Calculated properties

DFT-LDA predicts that MgLuYAl in No. 216 has a volume per atom of 22 Å³/atom. HSE06 hybrid DFT gives BaNa2Mg in No. 225 a min. optical phonon freq. at Γ (imag. as negative) of 88.24 1/cm. r2SCAN meta-GGA predicts that Sc4AsP2Te in No. 65 (remark: without LO-TO splitting) has a highest Γ-point phonon frequency of 300 1/cm. HISS gives Tl2Ga2S3Se in No. 160 a calculated energy gap of 1.1 eV. DFT (PBEsol) gives Sr2IrZn in Amm2 a ν_VRH of 0.275, a polycrystalline longitudinal sound velocity of 3.199 km/s, a vt (polycrystal) of 1.782 km/s and a Debye temperature from elastic wave velocities of 197.4 K. HSE06 hybrid DFT gives Ba2P in No. 225 (remark: without LO-TO splitting) a highest Γ-point phonon frequency of 183 1/cm. MACE-MPA-0 (machine-learned potential) gives RbNaPH in No. 156 (remark: without LO-TO splitting) a highest Γ-point phonon frequency of 2004 1/cm. rVV10 predicts that 1T-titanium(IV) selenide in No. 164 has a DOS within ~0.4 eV of EF of 0.418 states/eV per atom. r2SCAN meta-GGA gives CaZn2As2 in P-3m1 (-1% biaxial strain in the (0001) plane) a hole eff. mass (directional harmonic avg.) of 0.185 m_0. HLE16 gives Ag4IClBr2 in No. 82 a conduction-band effective mass of 0.39 m_0. revPBE0 gives Ca2MgNP in P4/mmm a calculated energy gap of 1.0 eV. B3PW91 gives Be2SeTe in No. 122 (biaxially strained by +2.25% in the (100) plane, cell otherwise fixed) a calculated Eg (direct) of 3.541 eV. DFT (PBEsol) gives MgYAl4 in No. 164 a ρab (phonon-limited, 300 K) of 23.77 uOhm cm, a phonon-limited electrical resistivity ρc at 300 K of 28.29 uOhm cm, an electron-phonon mass enhancement parameter λ of 0.350 and an electron mean free path at 300 K of 7.665 nm. HISS predicts that FeNi3B2 in No. 42 (remark: not the ground state) has a volume per atom of 9 Å³/atom. PET-MAD-S 1.6 (machine-learned potential) predicts that Fr2ZnF5 in No. 123 has a volume per atom of 20 Å³/atom. DFT (PBEsol) gives Zn6S3Se2Te in P31m a K0 of 67 GPa. r2SCAN meta-GGA predicts that MgSnP2O8 in No. 12 (remark: doubtful) has a hole eff. mass (directional harmonic avg.) of 2.046 m_0. BEEF-vdW predicts that In2Sb2Te3Se3 in No. 6 has a calculated energy gap of 0.3 eV. r2SCAN meta-GGA predicts that InGa3S2Te4 in No. 1 has a conduction-band effective mass of 0.26 m_0. DFT (PBEsol) gives Ti4Cd3Hg in No. 139 a net spin moment of 0.3 μ_B/atom. PBEsol+DMFT predicts that PdSe2 in P21/c (at 1 GPa) has a max. long-lived d moment (PM state) of 0.050 μB, a largest instantaneous d-electron local moment of 0.860 μB and a quasiparticle mass enhancement of 1.058. r2SCAN meta-GGA predicts that ZrTi3Cu4 in No. 99 has a volume per atom of 15 Å³/atom. HSE06+D3(BJ) predicts that magnesium telluride (MgTe) in No. 166 ((0001) in-plane biaxial strain of +0.5%) (remark: without LO-TO splitting) has a highest Γ-point phonon frequency of 269 1/cm. optB88-vdW predicts that Ti3Mo2 in No. 166 ((0001) in-plane biaxial strain of +1%) has a volume per atom of 16 Å³/atom.